| compound | symmetry | system | method | remark | result |
|---|---|---|---|---|---|
| monoclinic NiRu3Si4 | Pm | -2.4% biaxial strain in the (100) plane | PET-OMat-S (machine-learned potential) | - | ΔE vs. the undeformed cell 15.71 meV atom⁻¹; average in-plane normal stress (+ tensile, − compressive) -8.054 GPa |
| orthorhombic NiPtCoMn | Pmmm | +1.5% biaxial strain in the (001) plane | PBE | - | average DOS within approximately ±0.2 eV of the Fermi level 1.125 states/eV per atom; average Fermi velocity 2.662 10⁵ m/s; spin polarisation near the Fermi level 26.55 %; max. atomic spin moment m_s 2.968 Bohr magnetons |
| cubic cesium hexachlorotitanate | Fm-3m | at 6 GPa | PET-OMat-S+D3(BJ) (machine-learned potential) | without LO-TO splitting | ω_max(Γ) 345 cm⁻¹ |
| rhombohedral Tl6TeO6 | R-3 | +2.25% uniaxial strain along [1-100], other dimensions held | PBE | - | mean nearest-neighbour distance 2.174 Å; shortest O nearest-neighbour distance 1.973 Å; maximum first-shell bond length around oxygen 1.981 Å |
| monoclinic Al2PtRh | C2/m | - | PET-OMat-S (machine-learned potential) | - | G_VRH 54.48 GPa; polycrystalline Young's modulus (Hill) 146.8 GPa; ν (Hill average) 0.348; longitudinal wave velocity of the polycrystalline aggregate 4.855 km s⁻¹; transverse sound velocity v_t of the polycrystalline aggregate 2.345 km s⁻¹; Debye temperature from elastic constants 320.0 K |
| orthorhombic TiSi2O6 | C222 | at 4 GPa | rev-vdW-DF2 | doubtful | effective mass of electrons 2.87 mₑ |
| monoclinic Ge5Si7 | Cm | - | PBEsol | doubtful | effective mass of electrons 0.26 mₑ |
| orthorhombic WVO5 | Pmm2 | - | PET-OMat-S (machine-learned potential) | - | volume per atom 13.3 A^3/atom |